V2SnO6 (space group C2/c)
functional: r2SCAN
mean distance from the V site to its 6 nearest neighbours: 1.920 Å

TiTaCu (space group P4/nmm), at 9 GPa
functional: r2SCAN
change in volume: -5.023 %

AlZnBa2 (space group R3m)
functional: PBEsol
resistivity times mean free path, ρλ (in the basal plane): 21.77 10⁻¹⁶ Ω m²
Poisson's ratio (Hill average): 0.323

dihafnium sulfide (space group P6_3/mmc), (0001)-plane biaxial strain: -0.75%
functional: rSCAN
remark: doubtful
density of states within about 0.2 eV of the Fermi level: 0.449 states/eV per atom

InNa3P2 (space group Ibam)
functional: r2SCAN
lattice constant a: 6.684 Å
lattice constant b: 13.77 Å
lattice constant c: 6.438 Å
density: 2.755 g/cm³
mean distance to the nearest neighbour: 2.738 Å
shortest distance from Na to its first shell of neighbours: 2.832 Å

HfSnS3Se (space group Pm), on the lattice of TiSnS3Se
functional: HISS
theoretical band gap: 0.70 eV

VCuZn6 (space group P4/mmm)
functional: HISS
lowest optical phonon at the zone centre (negative if imaginary): 103.6 cm⁻¹

beta-Ga2O3 (space group C2/m)
functional: optB86b-vdW
theoretical smallest direct gap: 2.399 eV
experimental value: smallest direct gap 4.9 eV (β, ARPES)

Co2Ti2Dy (space group I4/mmm), +0.75% [100] uniaxial strain
functional: SevenNet-0 (machine-learned potential)
remark: doubtful: it relaxed to a cell whose proportions differ from the given one's by over 8%
energy relative to the unstrained cell: 0.262 meV/atom
uniaxial stress, positive in tension: 0.667 GPa

Sc3Co2Ni (space group P4/mmm)
functional: r2SCAN+rVV10
density of states within about 0.4 eV of the Fermi level: 0.404 states/eV per atom
spin polarisation near the Fermi level: 26.83 %
largest spin moment on one atom: 1.151 μB

Sr2GeTe2F2 (space group P-4m2)
functional: PBEsol
static dielectric constant: 15.1

Zn2SrP2 (space group P-3m1), P = 6 GPa
functional: PBEsol
hole mass (harmonic mean over directions): 0.212 m_e

Pt2CuGa (space group P4/mmm)
functional: r2SCAN
formation energy: -0.52 eV/atom

In2NaI2Cl (space group C2/c)
functional: r2SCANh
remark: doubtful: it includes the strain energy of another functional's geometry
energy of mixing from NaIn2I3 and NaIn2Cl3 in the Immm structure: -17.40 meV/atom

Li5NBr2 (space group Immm)
functional: HISS
theoretical smallest direct gap: 3.978 eV

CaRbCsFI3 (space group Imm2)
functional: HSE06+BSE
refractive index at 589 nm with excitons: 1.975